DFT results

At the LAK on r2SCAN geometries level, an O atom (bonded to 2 In and 1 Ga at 1.88 to 2.07 Å) in In-Ga-Zn oxide (amorphous, 1:1:2 metal atomic ratio) (melt-quench model no. 3, without defects) (remark: such values missed their lab check; a learned potential made the glass) shows an oxygen-17 quadrupolar coupling C_Q of 3.85 MHz.
At the HSE06 on r2SCAN geometries level, an O atom (bonded to 2 In and 2 Ga; 3.17 Å from the defect) at an O vacancy holding two H (charge +2; as one H on metal and a hydroxyl; the missing O was bonded to 2 In and 1 Zn; nearest metals In at 1.9 Å, Zn at 2.3 Å, In at 2.6 Å, Ga at 2.9 Å and Ga at 3.3 Å) in In-Ga-Zn oxide (amorphous, 3:2:1 metal atomic ratio) (remark: such values missed their lab check; a learned potential made the glass; the sign means little, as η is near 1) shows an oxygen-17 quadrupolar coupling C_Q of -3.10 MHz.